Computed values

formula, symmetry, system, method, remark, result
Ru2 Si1, Pnma, -, DFT-PBEsol, -, mean atomic volume 12.8 Å^3/atom
In2SeS, Pm, "sheet, 1 layer", DFT (LDA), -, ionization energy 6.33 eV
Al5 As2 P1 Sb2, Cm, -, DFT-r2SCAN, doubtful: it includes the strain energy of another functional's geometry, ΔEf -0.46 eV atom⁻¹
S1 Se3 W2, P3m1, "neutral Se vacancy (V_Se) (site 3 of 3), 24-atom cell", PBE+D3(BJ), -, average outward displacement of the defect's nearest neighbors -0.080 Å; greatest distance moved by any host atom 0.100 Å